Computed values

HSE06 gives La6In2Al (P-62m) a theoretical bandgap energy of 0.00 eV. HISS+SOC gives a freestanding sheet of WMo2S4Te2 (Cm) (1 layer) a theoretical bandgap energy of 1.84 eV.